Computed values

ordered In0.875Ga0.125As [Pmm2]
functional: PBE
cell volume per atom: 29 Å³ per atom